Formula	Space group	Functional	Remark	Formation energy referenced to the I-4 phases of In<sub>4</sub>AlP<sub>4</sub>Sb and In<sub>4</sub>AlAs<sub>4</sub>Sb [meV atom⁻¹]
AlIn<sub>4</sub>As<sub>2</sub>P<sub>2</sub>Sb	No. 5	SCAN	doubtful: it includes the strain energy of another functional's geometry	1.354